- trifluorophosphine (PF3) (#173): rev-vdW-DF2 volume 18 Å3/atom
- CH3F2NOS (#2), at 0.5 GPa: rVV10 (remark: doubtful) hole eff. mass (directional harmonic avg.) 5.234 m_e
- Zr2PtS2Se4 (P3m1): rVV10 volume 24 Å3/atom
- Hf4AlC2As (#187): MACE-MPA-0 (machine-learned potential) polycrystalline shear modulus in the Voigt-Reuss-Hill approximation 91.14 GPa, polycrystalline Young's modulus (Hill) 226.6 GPa, c11 259.0 GPa, c12 90.69 GPa, c13 95.66 GPa, c33 242.6 GPa
- Sc3GaAl3N7 (#160), +2% uniaxial strain along [1-100], other dimensions held: GGA-PBEsol (remark: doubtful) me* 0.44 m_e
- ZrWSe2Te2 (#164): HSE06 calculated E_gap 0.0 eV
- tin(IV) nitride (Sn3N4) (#62): r²SCAN calculated lowest direct bandgap 0.744 eV; vs experiment: Sn3N4 (γ, spinel, Fd-3m): band gap = 1.6 eV (direct, approximate)
- IrPd2 (#139), at 4 GPa: HSE06 calculated E_gap 0.0 eV
- RbZnCoH6 (#149): r²SCAN (remark: without LO-TO splitting) highest Γ-point phonon frequency 1877 cm-1
- La4Zn4Mg3In (#6), on the lattice of La4Zn4Al3In: HSE06 average DOS within approximately ±0.4 eV of the Fermi level 0.611 states/eV per atom
- Tl2SeCl4Br2 (#139), +3% biaxial strain in the (001) plane, other dimensions held: PET-OMat-S (machine-learned potential) E_strain 4.312 meV atom⁻¹, average in-plane stress (σxx + σyy)/2 (tensile > 0) 0.693 GPa
- Pt7Ni2 (#162), spins ferromagnetic: MS-PBEl (remark: doubtful: it includes the strain energy of another functional's geometry) E_form -0.1 eV per atom
- Ca3Cu2Hg2P4 (#164): vdW-DF2 E_form -0.6 eV per atom
- Hf4ZrS9Te (#156): HSE06+D3(BJ) average DOS within approximately ±0.4 eV of the Fermi level 0.148 states/eV per atom
- Ta6WMo (#65): GGA-PBEsol average DOS within approximately ±0.4 eV of the Fermi level 1.064 states/eV per atom, relative energy vs. I4/mmm ordering -0.743 meV atom⁻¹
- Na3Cu3P2Se2S6 (#1): HLE16 (remark: doubtful) me* 0.81 m_e
- Cd2Zn2Se3Te (C2), +1% biaxial strain in the (001) plane: mBEEF hole eff. mass (directional harmonic avg.) 0.267 m_e
- Ca2RhZnO6 (#12): PBEsol+SOC average DOS within approximately ±0.2 eV of the Fermi level 0.399 states/eV per atom, largest atomic spin magnetic moment 1.195 μ_B, maximum magnitude of the site-projected orbital moment 0.008 μ_B
- NaRbLa2O4 (P-6m2): GGA-PBEsol me* 0.48 m_e
- PbSe (Cmcm), on the lattice of PbS: r2SCAN+rVV10 mean nearest-neighbor separation 2.812 angstrom, average Se-site bond length (5 nearest neighbors) 2.943 angstrom
- Hf8Ru3Zn (#123): GGA-PBEsol calculated E_gap 0.0 eV
- MgNbVO6 (#8): GGA-PBEsol E_form -2.6 eV per atom
- Mg3La3NiPd2 (#189): TASK average DOS within approximately ±0.2 eV of the Fermi level 0.694 states/eV per atom
- MnFeB8 (#10): GGA-PBEsol longitudinal sound velocity vl (polycrystalline) 11.33 km/s, polycrystalline transverse sound velocity 7.030 km/s, θD from the mean sound velocity 1202 K